Calculated properties

r2SCAN gives Be2W2C3 (#194) a shear modulus of 272.4 GPa and an elastic modulus of 639 GPa.
r2SCAN predicts that HfTiCr2Ge2 (P-62m) has a shear modulus of 91 GPa and an elastic modulus of 220 GPa.
r2SCAN predicts that double perovskite MoMgBa2O6 has a shear modulus of 82 GPa and an elastic modulus of 204 GPa.
PBEsol gives Ni9ZrHf2 (#164) a shear modulus of 83 GPa and an elastic modulus of 219 GPa.
r2SCAN+rVV10 gives InZn2AgTe4 (#82) a shear modulus of 19 GPa and an elastic modulus of 50 GPa.
r2SCAN+U gives SnCuO3 (#73) a shear modulus of 64 GPa and an elastic modulus of 171 GPa.
PBEsol predicts that Al9Pt3Sm (#155) has a shear modulus of 78 GPa and an elastic modulus of 193 GPa.
r2SCAN+rVV10 predicts that Co5Mg3K3Te4O24 (#149) (spin-paired calculation) has a shear modulus of 32 GPa and an elastic modulus of 81.1 GPa.
r2SCAN predicts that Be2MnNb (#166) has a shear modulus of 93 GPa and an elastic modulus of 227 GPa.
r2SCAN predicts that Y11Sb5O28 (#6) has a shear modulus of 88 GPa and an elastic modulus of 223 GPa.
r2SCAN+rVV10 predicts that tetragonal CuMnAs has a shear modulus of 38 GPa and an elastic modulus of 99 GPa.
r2SCAN gives Mn3B (Pnma) a shear modulus of 114 GPa and an elastic modulus of 251 GPa.